Computed values

silicon- and tin-codoped HfO₂, space group Pbcn (No. 60), cation-site fractions 6.25% Si and 6.25% Sn, 0 GPa, Hf₂₈Si₂Sn₂O₆₄ quasirandom supercell, single configuration by r2SCAN+rVV10 -> mean Bader charge of Si 3.31 e, mean Bader charge of Hf 2.74 e, mean Bader charge of Sn 2.62 e, mean Bader charge of O -1.38 e